Calculated properties

Within r2SCAN molecular dynamics, a recoiling O atom in disilicon dinitride oxide (sinoite structure, axes c < b < a, bonded to 2 Si, 200-atom cell at 0 K, kicked along [-0.18 0.26 1], 61° from pointing at a bonded neighbour, on a line that passes 1.3 Å from the N atom 2.5 Å ahead, one trajectory after a recoil of 18.8 eV) is found to have a minimum O–Si distance reached in the cell of 1.46 Å and a minimum Si–Si pair separation r_min attained in the simulation box of 2.31 Å.